Calculated properties

crystal; space group; system; theory; result
K3Co2Nb3O12; P-62m; -; r2SCAN; max. atomic spin moment ms 2.800 Bohr magnetons
Co4Al3Fe; P4/mmm; +3% biaxial strain in the (100) plane, other dimensions held; PW91; "DOS near EF (about ±0.2 eV) 0.397 states/eV per atom; spin polarisation of the electronic states near the Fermi level 42.36 %; max. atomic spin moment ms 2.854 Bohr magnetons"
CaSrZr2O6; Amm2; -; PBE; atomic volume 14.6 Å^3/atom
HfRhGe; P-62m; at 4 GPa; r2SCAN; atomic volume 15.9 Å^3/atom